Calculations on Al1 B1 Ga1 P3 (Cm, #8) with LDA yield a direction-averaged hole mass mh (harmonic mean) of 0.285 m₀.

With MACE-MPA-0 (machine-learned potential), we obtain for P1 Sc5 Se4 (I4/m, #87) (+0.8% uniaxial strain along [100]) a strain-induced change in total energy of 0.479 meV atom⁻¹ and an applied uniaxial stress (σ > 0 for tension) of 0.938 GPa.

Calculations on Ba4 O8 Ru1 Ti1 (Cmmm, #65) (-1.5% uniaxial strain along [010]) with rSCAN yield a largest atomic spin magnetic moment of 1.424 μ_B.

With PBEsol, we obtain for rock-salt HfN (Fm-3m) a ΔEf of -1.95 eV atom⁻¹. In the lab, it shows a formation enthalpy of -369.4 kJ/mol, or -1.914 eV/atom (NaCl type).

Calculations on Ir2 Np1 (R-3m, #166) with PBEsol+SOC yield a density of states within about 0.4 eV of the Fermi energy of 1.945 states/eV per atom, a largest atomic spin magnetic moment of 2.609 μ_B and a magnitude of the largest atomic orbital magnetic moment of 2.333 μ_B. As measured, Ir2 Np1 (cubic Laves phase (MgCu2 type), Fd-3m) has an ordered moment of 0.6 μB (for Np, neutron diffraction or Mössbauer).

Calculations on Nb2 Pt2 S10 V1 (P-3m1, #164) with SCAN+rVV10 yield a magnetic moment per atom of 0.07 Bohr magnetons per atom.

With PBEsol, we obtain for Ce2 Pt4 Sn3 Zn1 (P-4m2, #115) (-2.25% biaxial strain in the (110) plane, other dimensions held) a mean nearest-neighbour (NN) spacing of 2.690 Å, a distance from tin to the closest atom in its first coordination shell of 2.501 Å and a distance from Sn to its farthest first-shell neighbor of 2.599 Å.

With PBEsol, we obtain for Mg1 S1 (R3m, #160) an electron band mass of 0.25 m₀.

Calculations on Br4 O1 W1 (I4, #79) (-2.25% biaxial strain in the (001) plane, other dimensions held) with rev-vdW-DF2 yield an electron band mass of 0.78 m₀.

Calculations on brookite TiO2 (-1.5% biaxial strain in the (001) plane) with PBEsol yield a direction-averaged hole mass mh (harmonic mean) of 1.420 m₀, a strain-induced change in total energy of 5.079 meV atom⁻¹ and a mean biaxial stress (tension positive) of -4.713 GPa. As measured, unstrained TiO2 (anatase, I41/amd) has a hole mass of 0.8 m_e.

With PBEsol, we obtain for Ca1 Rh1 Se3 (Cmcm, #63) a volume per atom of 20.2 Å³/atom.

Calculations on Nd1 Pd2 Sn2 (I4/mmm, #139) with PBEsol yield a calculated density of 8.874 g/cm3, a mean nearest-neighbour (NN) spacing of 2.794 Å, a lattice parameter a of 4.539 Å, a c lattice constant of 10.80 Å and a Sn-site bond length averaged over the 5 nearest neighbours of 2.652 Å.

Calculations on Co4 Mn1 Ti1 (F-43m, #216) with TPSS (remark: doubtful) yield a computed energy gap of 0.00 eV.

Calculations on Al2 Ru3 Si1 (Cmmm, #65) (+3% biaxial strain in the (100) plane) with optB86b-vdW yield a density of states within about 0.2 eV of the Fermi energy of 0.610 states/eV per atom.

With PET-OMat-S (machine-learned potential), we obtain for Ag1 Al2 Li1 Se8 Sn2 (Imm2, #44) (+1.5% uniaxial strain along [001]) a volume per atom of 24.4 Å³/atom.

With SevenNet-0 (machine-learned potential), we obtain for Li2 Nb2 S5 Se1 (Cm, #8) an incompressibility of 44 GPa.